Computed values

The (001) surface of stishovite (SiO2) [P42/mnm] (5.4 Å film) was studied in PBEsol, where its ionization potential (IP) equals 7.96 eV. In the lab, SiO2 (amorphous) shows an ionisation energy of 9.4 eV.
Within PBEsol, intermetallic IrRh2Al3 [P-3m1] is found to have an electronic DOS in a window of about ±0.4 eV centered on the Fermi energy of 0.302 states/eV per atom.
Within PBEsol, the V_Sc× defect in ordered Sc0.5In0.5N [P4/mmm] (32-atom supercell, referenced to the pure elements) (remark: doubtful: it includes the strain energy of another functional's geometry) is found to have a formation energy E_f of 8.91 eV.
The V_O× defect (next to 1 Cu) in copper gallium scandium oxide (Cu2GaScO4) [P-3m1] (32-atom supercell, referenced to the pure elements) was studied in PBEsol, where its formation energy E_f equals 5.57 eV.